[DFT-r2SCAN] cubic perovskite SrCrO3 (space group Pm-3m): max. atomic moment = 1.59 μB, magnetization = 0.00 T, spin polarization ratio at the Fermi energy (absolute value) = 0.00 %, energy of the lowest non-ferromagnetic order relative to the ferromagnetic state = -79 meV per magnetic atom; vs lab value: SrCrO3 (tetragonal perovskite, P4/mmm): ordered moment 0.8 μB (for Cr, minority tetragonal phase)
[DFT-r2SCAN] spinel Ga2CoO4: max. atomic moment = 2.45 μB, magnetization = 0.00 T, energy of the lowest non-ferromagnetic order relative to the ferromagnetic state = -14 meV per magnetic atom
[DFT-r2SCAN] NiCoTi2 (space group P4/mmm, No. 123): max. atomic moment = 1.48 μB, magnetization = 0.00 T, spin polarization ratio at the Fermi energy (absolute value) = 0.00 %, energy of the lowest non-ferromagnetic order relative to the ferromagnetic state = -22 meV per magnetic atom
[DFT-r2SCAN] IrFe4 (space group I4/m, No. 87): max. atomic moment = 2.94 μB, magnetization = 2.25 T, spin polarization ratio at the Fermi energy (absolute value) = 18 %, energy of the lowest non-ferromagnetic order relative to the ferromagnetic state = 115 meV per magnetic atom
[DFT-HSE06] CaLaCoNbO6 (space group Pc): max. atomic moment = 2.63 μB, magnetization = 0.00 T, energy of the lowest non-ferromagnetic order relative to the ferromagnetic state = -5 meV per magnetic atom
[DFT-HSE06] CdCrO5P (space group C2/c, No. 15): max. atomic moment = 2.35 μB, magnetization = 0.00 T, energy of the lowest non-ferromagnetic order relative to the ferromagnetic state = -26 meV per magnetic atom
[r²SCAN+U] Ti2CrO5 (space group P-1, No. 2): max. atomic moment = 2.44 μB, magnetization = 0.00 T, energy of the lowest non-ferromagnetic order relative to the ferromagnetic state = -12 meV per magnetic atom
[DFT-r2SCAN] Fe5B3 (space group I4/mcm, No. 140): max. atomic moment = 2.42 μB, magnetization = 1.88 T, spin polarization ratio at the Fermi energy (absolute value) = 21 %, energy of the lowest non-ferromagnetic order relative to the ferromagnetic state = 103 meV per magnetic atom
[DFT-r2SCAN] Ni2CoSc4 (space group R-3m, No. 166): max. atomic moment = 0.98 μB, magnetization = 0.00 T, spin polarization ratio at the Fermi energy (absolute value) = 0.00 %, energy of the lowest non-ferromagnetic order relative to the ferromagnetic state = -5 meV per magnetic atom
[DFT-r2SCAN] Li8Fe4O11 (space group P1): max. atomic moment = 3.81 μB, magnetization = 0.00 T, energy of the lowest non-ferromagnetic order relative to the ferromagnetic state = -47 meV per magnetic atom
[r²SCAN+U] CuGeO3 (space group P21/c): max. atomic moment = 0.71 μB, magnetization = 0.00 T, energy of the lowest non-ferromagnetic order relative to the ferromagnetic state = -1 meV per magnetic atom
[DFT-r2SCAN] Fe5Si3 (space group R-3m, No. 166): max. atomic moment = 2.87 μB, magnetization = 0.00 T, spin polarization ratio at the Fermi energy (absolute value) = 0.00 %, energy of the lowest non-ferromagnetic order relative to the ferromagnetic state = -21 meV per magnetic atom; vs lab value: Fe5Si3 (Mn5Si3 type, P63/mcm): ordered moment 1.05 μB (for Fe, one of two inequivalent Fe sites); Fe5Si3 (P63/mcm): saturation magnetisation 0.75 T
[DFT-r2SCAN] spinel Cr2ZnO4: max. atomic moment = 2.40 μB, magnetization = 0.00 T, energy of the lowest non-ferromagnetic order relative to the ferromagnetic state = -38 meV per magnetic atom
[DFT-r2SCAN] MnNi3Ga (space group Immm): max. atomic moment = 3.54 μB, magnetization = 0.96 T, spin polarization ratio at the Fermi energy (absolute value) = 3 %, energy of the lowest non-ferromagnetic order relative to the ferromagnetic state = 63 meV per magnetic atom
[DFT-r2SCAN] Fe2Ca3O7 (space group Cmc21, No. 36) (remark: the magnetic order is undecided): max. atomic moment = 3.13 μB, magnetization = 0.00 T, spin polarization ratio at the Fermi energy (absolute value) = 0.00 %, energy of the lowest non-ferromagnetic order relative to the ferromagnetic state = -1 meV per magnetic atom
[DFT-r2SCAN] PbMn2 (space group Cmcm, No. 63): max. atomic moment = 4.19 μB, magnetization = 0.00 T, spin polarization ratio at the Fermi energy (absolute value) = 0.00 %, energy of the lowest non-ferromagnetic order relative to the ferromagnetic state = -83 meV per magnetic atom
[DFT-r2SCAN] FeNbSi (space group Pnma, No. 62): max. atomic moment = 2.35 μB, magnetization = 0.00 T, spin polarization ratio at the Fermi energy (absolute value) = 0.00 %, energy of the lowest non-ferromagnetic order relative to the ferromagnetic state = -66 meV per magnetic atom
[DFT-r2SCAN] Pd5Fe (space group Cmmm, No. 65): max. atomic moment = 3.59 μB, magnetization = 0.70 T, spin polarization ratio at the Fermi energy (absolute value) = 66 %, energy of the lowest non-ferromagnetic order relative to the ferromagnetic state = 72.1 meV per magnetic atom
[DFT-r2SCAN] In5Co2Zr4 (space group P2/m, No. 10): max. atomic moment = 1.07 μB, magnetization = 0.00 T, spin polarization ratio at the Fermi energy (absolute value) = 0.00 %, energy of the lowest non-ferromagnetic order relative to the ferromagnetic state = -35 meV per magnetic atom
[DFT-r2SCAN] MgMn6P4 (space group P-6m2): max. atomic moment = 2.78 μB, magnetization = 0.00 T, spin polarization ratio at the Fermi energy (absolute value) = 0.00 %, energy of the lowest non-ferromagnetic order relative to the ferromagnetic state = -29 meV per magnetic atom
[DFT-HSE06] VTi15O24 (space group P1, No. 1): max. atomic moment = 2.05 μB, magnetization = 0.03 T
[DFT-r2SCAN] CaTcO3 (space group Pnma): max. atomic moment = 1.53 μB, magnetization = 0.00 T, energy of the lowest non-ferromagnetic order relative to the ferromagnetic state = -241 meV per magnetic atom
[DFT-r2SCAN] RhFeS4 (space group P21/c, No. 14): max. atomic moment = 0.50 μB, magnetization = 0.12 T, spin polarization ratio at the Fermi energy (absolute value) = 72 %, energy of the lowest non-ferromagnetic order relative to the ferromagnetic state = 12 meV per magnetic atom
[DFT-r2SCAN] Mn2Ba3O8 (space group R-3m, No. 166): max. atomic moment = 1.44 μB, magnetization = 0.00 T, energy of the lowest non-ferromagnetic order relative to the ferromagnetic state = -3 meV per magnetic atom
[DFT-HSE06] V2CrKO7 (space group P2/c, No. 13) (remark: the magnetic order is undecided): max. atomic moment = 2.42 μB, magnetization = 0.26 T, energy of the lowest non-ferromagnetic order relative to the ferromagnetic state = 0.0 meV per magnetic atom
[r²SCAN+U] ilmenite-type SnMnO3: max. atomic moment = 4.21 μB, magnetization = 0.00 T, energy of the lowest non-ferromagnetic order relative to the ferromagnetic state = -13 meV per magnetic atom
[DFT-r2SCAN] CeTiGe (space group I4/mmm): max. atomic moment = 1.16 μB, magnetization = 0.51 T, spin polarization ratio at the Fermi energy (absolute value) = 66 %, energy of the lowest non-ferromagnetic order relative to the ferromagnetic state = 44 meV per magnetic atom
[DFT-r2SCAN] Mn2CoB2 (space group P4/mbm): max. atomic moment = 2.78 μB, magnetization = 1.78 T, spin polarization ratio at the Fermi energy (absolute value) = 48 %, energy of the lowest non-ferromagnetic order relative to the ferromagnetic state = 95 meV per magnetic atom
[DFT-r2SCAN] TiMnSr3O7 (space group Cmcm, No. 63): max. atomic moment = 2.44 μB, magnetization = 0.00 T, energy of the lowest non-ferromagnetic order relative to the ferromagnetic state = -18 meV per magnetic atom
[DFT-r2SCAN] AlCoSc (space group Amm2, No. 38) (remark: the magnetic order is undecided): max. atomic moment = 1.68 μB, magnetization = 0.00 T, spin polarization ratio at the Fermi energy (absolute value) = 0.00 %, energy of the lowest non-ferromagnetic order relative to the ferromagnetic state = -1 meV per magnetic atom
[DFT-r2SCAN] TiMoN2 (space group P4/mmm): max. atomic moment = 0.66 μB, magnetization = 0.00 T, spin polarization ratio at the Fermi energy (absolute value) = 0.00 %, energy of the lowest non-ferromagnetic order relative to the ferromagnetic state = -27 meV per magnetic atom
[DFT-r2SCAN] Pt4V (space group I4/m, No. 87): max. atomic moment = 1.02 μB, magnetization = 0.00 T, spin polarization ratio at the Fermi energy (absolute value) = 0.00 %, energy of the lowest non-ferromagnetic order relative to the ferromagnetic state = -11 meV per magnetic atom